DFT results

1. H/Ru(0001) (1 ML, fcc hollow), surface Ru atom (bonded to 3 H and 9 Ru, and to Si of the adsorbate; 0.3 Å above the adsorbate-free surface's top heavy atom) beside reacted SiI4 (split into I3Si (on Ru) and I (on Ru)), areal coverage of 0.99 per square nanometer: r2SCAN ΔSCF on r2SCAN+rVV10 geometries (remark: its lab check passed, but had no case like this; other products may be lower) Ru 3d5/2 core-level binding energy relative to E$_{F}$ (calibrated against one experimental peak) 279.90 eV, Ru 3d5/2 binding energy shift relative to the substrate peak -0.10 eV, Ru 3d5/2 XPS shift due to initial-state effects, measured from the substrate's own peak -0.21 eV, final-state component of the Ru 3d5/2 CLS (referenced to the substrate line) 0.11 eV